First-principles data

When Pb2HfTiO6 (R3m) is calculated with MS2, the calculated smallest direct gap is 2.840 eV.

We ran SCAN on Ti6VSiC4 (P-6m2) (+3% biaxial strain in the (10-10) plane, other dimensions held) and found that its net moment is 0.1 μB per atom.

We ran GLLB-SC on Zn2SnSiO6 (R3) and found that its mean electron mass is 0.29 electron masses.

We ran WC on ZrHf2TaSi8 (C222) and found that its density of states within about 0.4 eV of the Fermi level is 0.261 states/eV per atom.